Calculated properties

We ran G0W0 with spin-orbit coupling on SnZr3O8 in Pc and found that its theoretical energy band gap is 5.47 eV.